Formula  Symmetry  Case  Functional  Remark  Surface energy σ [J m-2]
Mg₆Rh  Cmcm, No. 63  (1 1 0) face  r2SCAN meta-GGA  -  0.86
Zr₁₄NbAg₂Hg₂Sn  P4₂/m, No. 84  (1 2 1) face  r2SCAN+rVV10  -  2.14
Y5Ge3C  P63/mcm  (10-11) surface  DFT (PBEsol)  -  1.17
PbY₈Ta₃O₂₁  C2, No. 5  (2 0 1̄) face  r2SCAN meta-GGA  -  1.16
VO(AsO4)  P21/c  (110) surface  r2SCAN+rVV10  -  0.63
BaSiTeSe₂  Pnma, No. 62  (0 0 1) face  r2SCAN meta-GGA  -  0.25
MgTiGa₂B₃  R3̄m, No. 166  (0001) face  r2SCAN meta-GGA  -  0.54
Ta₄PtZn₂  P6₂22, No. 180  (101̄3) face  r2SCAN meta-GGA  -  2.51
Ca₇Mn₁₆BeAs₁₆  Pm, No. 6  (1 1 0) face  r2SCAN meta-GGA  -  0.88
Zr3N  P6322  (21-31) surface  DFT-LDA  -  2.23
Cu₆Hg₃As₄S₁₂  R3, No. 146  (022̄1) face  r2SCAN meta-GGA  may be polar  0.33
OsAs₄  P2₁/c, No. 14  (1 1 1) face  r2SCAN+rVV10  -  1.11
K₂Li₂Zn₃S₅  I4̄, No. 82  (2 1 3) face  r2SCAN meta-GGA  -  0.38
Hg₄Ti₆Ta₄O₂₅  P2, No. 3  (1 0 0) face  r2SCAN+U  -  0.90
perovskite CsCaH3  Pm-3m  (310) surface  r2SCAN+rVV10  -  0.56
Y2AgGaO5  P31m  (11-21) surface  r2SCAN meta-GGA  -  1.26